{"formula": "ordered GaSe0.5S0.5", "sg": "P3m1", "case": "2D sheet, number of layers: 3", "xc": "LDA", "remark": "doubtful", "ionization energy [eV]": 6.16}
{"formula": "(11-20)-oriented alpha-NaFeO2-type HfSrN2 surface", "sg": "R-3m", "case": "6.6 Å slab", "xc": "LDA", "electron affinity [eV]": 2.04}
{"formula": "(001)-oriented ordered Hf0.4Ti0.6N surface", "sg": "Immm", "case": "7.6 Å slab", "xc": "PBEsol", "density of states within about 0.2 eV of the Fermi level [states/eV per atom]": 0.636}
{"formula": "ordered Sn0.5Ge0.5Se0.5Te0.5", "sg": "Pm", "xc": "r2SCANh", "calculated widest gap near the Fermi level [eV]": 0.972, "calculated gap between filled and empty levels [eV]": 0.972}